Simulation summary

According to DFT (r2SCAN), CuPtSi (space group Pnma, orthorhombic) has a lightness (L*) of 76, a redness (a*) of 2, a yellowness (b*) of 2 and a chroma C* of 2.
According to r2SCAN+rVV10, BaCuAl (space group P4/nmm) has a lightness (L*) of 78, a redness (a*) of 6, a yellowness (b*) of 5 and a chroma C* of 8.
According to DFT (r2SCAN), Rh4ZrHfMg2 (space group P4/mmm, tetragonal) has a lightness (L*) of 69, a redness (a*) of 3, a yellowness (b*) of -5 and a chroma C* of 5.
According to DFT (r2SCAN), Ga2Pt2CaSr (space group P-3m1, trigonal) has a lightness (L*) of 79, a redness (a*) of -1, a yellowness (b*) of 1 and a chroma C* of 2.
At the DFT (r2SCAN) level, Sn4PdIr3Ca2 (space group P-4m2, tetragonal) shows a lightness (L*) of 79, a redness (a*) of 2, a yellowness (b*) of 9 and a chroma C* of 9.
According to DFT (r2SCAN), Au3Hf2 (space group I4/mmm, tetragonal) has a lightness (L*) of 74, a redness (a*) of 3, a yellowness (b*) of 5 and a chroma C* of 6.
At the DFT (r2SCAN) level, Zr3Rh2PdZn3 (space group P-62m) shows a lightness (L*) of 78, a redness (a*) of -3, a yellowness (b*) of 1 and a chroma C* of 4.
At the DFT (r2SCAN) level, MgIrSn (space group P4/nmm) shows a lightness (L*) of 74, a redness (a*) of 2, a yellowness (b*) of 5 and a chroma C* of 6.
According to r2SCAN+rVV10, CuAu-type copper indium diselenide has a lightness (L*) of 59, a redness (a*) of 2, a yellowness (b*) of 2 and a chroma C* of 3.
At the DFT (r2SCAN) level, Ir3Rh2Y2B4 (space group Fmmm, orthorhombic) shows a lightness (L*) of 77, a redness (a*) of -1, a yellowness (b*) of 9 and a chroma C* of 9.
At the DFT (r2SCAN) level, IrMo2B2 (space group P4/mbm, tetragonal) shows a lightness (L*) of 79, a redness (a*) of 0.00, a yellowness (b*) of -2 and a chroma C* of 2.
According to DFT (r2SCAN), NiMg3Ca (space group Cmmm, orthorhombic) has a lightness (L*) of 86, a redness (a*) of -1, a yellowness (b*) of 1 and a chroma C* of 1.
According to DFT (r2SCAN), PtCaAs (space group P-6m2, hexagonal) has a lightness (L*) of 77, a redness (a*) of -4, a yellowness (b*) of 24 and a chroma C* of 24.
According to DFT (r2SCAN), Cu2Si (space group Immm, orthorhombic) has a lightness (L*) of 85, a redness (a*) of -4, a yellowness (b*) of 3 and a chroma C* of 5.
According to DFT (r2SCAN), Zn2GaSiAs4 (space group I-42m) has a lightness (L*) of 55, a redness (a*) of -3, a yellowness (b*) of -12 and a chroma C* of 12.
At the DFT (r2SCAN) level, ZnCu4Pd7 (space group P-3m1, trigonal) shows a lightness (L*) of 82, a redness (a*) of 0.00, a yellowness (b*) of 6 and a chroma C* of 6.